{"compound": "SiCl3OC(CH3)(CHC(CH3)(O))_ads → acac_ads + SiCl3_ads on PtSi(011) (Si termination, b < a < c)", "system": "acac: acetylacetonate", "method": "r2SCAN+rVV10//rev-vdW-DF2", "remark": "the same calculation in rev-vdW-DF2 missed its lab check; a lower, chelated state may have been missed; only an estimate, as no saddle converged", "intrinsic activation energy of the surface step, from the adsorbed reactant [eV]": 1.41}